Computed values

Crystal & Symmetry & System & Theory & Remark & Result \\
\hline
SnSe & #225 & in the unit cell of GeSe & GGA-PBEsol & - & elastic constant C11 314.5 GPa; elastic constant C12 30.33 GPa; elastic constant C44 -10.37 GPa \\
Pb$_4$SSe$_2$Te & #156 & - & GGA-PBEsol & - & elastic constant C11 46.48 GPa; elastic constant C12 49.77 GPa; elastic constant C13 16.10 GPa; elastic constant C33 51.96 GPa; elastic constant C44 9.42 GPa \\
Zn$_3$AuMn$_4$ & #123 & - & MACE-MPA-0 (machine-learned potential) & - & elastic constant C11 103.7 GPa; elastic constant C12 106.0 GPa; elastic constant C13 100.2 GPa; elastic constant C33 131.9 GPa; elastic constant C44 89.59 GPa \\
Au$_3$P & #164 & - & SevenNet-l3i5 (machine-learned potential) & - & elastic constant C11 116.4 GPa; elastic constant C12 163.0 GPa; elastic constant C13 90.17 GPa; elastic constant C33 80.69 GPa; elastic constant C44 4.55 GPa \\
WSiC2 & P3m1 & - & MACE-MPA-0 (machine-learned potential) & - & elastic constant C11 251.5 GPa; elastic constant C12 247.3 GPa; elastic constant C13 134.4 GPa; elastic constant C33 411.8 GPa; elastic constant C44 -1837 GPa \\
CoAgO$_2$ & #166 & - & LDA & doubtful: the cell is unstable against strain in DFT & elastic constant C11 343.1 GPa; elastic constant C12 145.5 GPa; elastic constant C13 87.46 GPa; elastic constant C33 162.6 GPa; elastic constant C44 -23.72 GPa \\
cubic Ag$_2$O & #224 & - & CHGNet 0.3.0 (machine-learned potential) & doubtful: the cell is unstable against strain in DFT & elastic constant C11 50.95 GPa; elastic constant C12 52.00 GPa; elastic constant C44 -2.68 GPa \\
SbGa4As5 & I-4 & - & GFN1-xTB (tight binding) & doubtful: the cell is unstable against strain in DFT & elastic constant C11 35.89 GPa; elastic constant C12 74.04 GPa; elastic constant C13 50.09 GPa; elastic constant C33 76.08 GPa; elastic constant C44 -49.70 GPa \\
TiV$_2$HfSi$_4$ & #160 & - & MACE-MPA-0 (machine-learned potential) & - & elastic constant C11 174.1 GPa; elastic constant C12 122.6 GPa; elastic constant C13 100.0 GPa; elastic constant C33 176.4 GPa; elastic constant C44 49.87 GPa \\
FeCoNi & I4mm & - & SevenNet-l3i5 (machine-learned potential) & - & elastic constant C11 232.9 GPa; elastic constant C12 252.4 GPa; elastic constant C13 222.5 GPa; elastic constant C33 333.5 GPa; elastic constant C44 144.8 GPa \\
TiTaC & P3m1 & - & GGA-PBE & doubtful: the cell is unstable against strain in DFT & elastic constant C11 403.1 GPa; elastic constant C12 100.1 GPa; elastic constant C13 86.33 GPa; elastic constant C33 377.4 GPa; elastic constant C44 -55.64 GPa \\
CrP$_2$ & #191 & - & PET-OMat-S (machine-learned potential) & not the ground state & elastic constant C11 65.79 GPa; elastic constant C12 240.4 GPa; elastic constant C13 76.47 GPa; elastic constant C33 147.7 GPa; elastic constant C44 -55.61 GPa \\
CdAg$_2$Li & #225 & - & PET-MAD-S 1.6 (machine-learned potential) & - & elastic constant C11 61.43 GPa; elastic constant C12 62.37 GPa; elastic constant C44 32.84 GPa \\
CaLa3As3S & P-6m2 & - & MACE-MPA-0 (machine-learned potential) & doubtful: the cell is unstable against strain in DFT & elastic constant C11 61.60 GPa; elastic constant C12 80.19 GPa; elastic constant C13 20.06 GPa; elastic constant C33 108.4 GPa; elastic constant C44 16.86 GPa \\
AgK$_5$Te$_3$ & #189 & - & GGA-PBEsol & - & elastic constant C11 22.99 GPa; elastic constant C12 19.16 GPa; elastic constant C13 0.10 GPa; elastic constant C33 19.38 GPa; elastic constant C44 -3.89 GPa \\
Cd$_2$RhW & #225 & - & GGA-PBE & doubtful: the cell is unstable against strain in DFT & elastic constant C11 125.9 GPa; elastic constant C12 157.5 GPa; elastic constant C44 78.80 GPa \\